DFT results

1. N substituting for O near the a-Al₂O₃/a-InGaZnO₄ interface, 6.5 Å into the a-InGaZnO₄ from interface 1: HISS (remark: one site in one model; includes a wider rearrangement of the stack; the same calculation in HSE06 missed its lab check) Et − Ev (+4/+3), a-InGaZnO₄ 1.13 eV, Et − Ev (+3/+2), a-InGaZnO₄ 2.51 eV
2. an O vacancy with 2 N in place of 2 O beside it near the interface of amorphous SiO2 on amorphous InGaZnO4 (model 2), 1.2 Å into the amorphous InGaZnO4 from interface 1: r²SCAN (remark: one site in one model; the glass itself may hold the carrier; includes a wider rearrangement of the stack; the same calculation in HSE06 missed its lab check) Et − Ev (+1/0), a-InGaZnO₄ 0.50 eV
3. interstitial oxygen near the interface between amorphous HfO₂ and the underlying amorphous InGaZnO₄, 1.8 Å into the amorphous HfO2 from interface 1, bonded to 3 Hf at charge +2, bonded to 1 Ga + 2 Hf + 1 In at charge -2: r²SCAN (remark: one site in one model; the defect moves or rebonds away from this site; its depth differs with its charge; the same calculation in HSE06 missed its lab check) Et − Ev (0/-2), a-InGaZnO₄ 1.12 eV